Ti3Ge2Si4 (C222) by GGA-PBEsol -> volume per atom 14.4 Å³ per atom
Ag3Au3H4F2 (Cm) by HISS -> calculated smallest valence-to-conduction band gap at the same k-point 1.846 eV
alpha-PbO2-type SnO2 (Pbcn) by PET-OMAD-S (machine-learned potential) -> isotropic average of the lattice thermal conductivity tensor at room temperature 22.17 W m⁻¹ K⁻¹, isotropic average of the lattice thermal conductivity tensor at room temperature in the absence of isotopic disorder 22.91 W m⁻¹ K⁻¹ [experiment: SnO2 (P42/mnm): thermal conductivity = 0.311 W/(cm K), or 31.1 W/(m K) (ceramic, 315 K, 98 wt% SnO2, bulk density 6.5 g/cm3)]
Na3GaP2O8 (C2/m) by r²SCAN (remark: without LO-TO splitting) -> highest Γ-point phonon frequency 1187 cm-1
Au2BrI (P-421m) by rVV10 -> bulk elastic modulus 21 GPa
RuW3O8 (Immm) by HSE -> mean density of states in a window of roughly ±0.4 eV centred on E_F 0.305 states/eV per atom, largest normal-mode wavenumber at the simulation cell's Brillouin-zone center 888.1 cm-1
In2Al2PSb3 (R3m) by PET-OMAD-S (machine-learned potential) -> bulk elastic modulus 50 GPa
Ti4P5 (I4/m) by PBEsol+DMFT -> calculated band gap 0.00 eV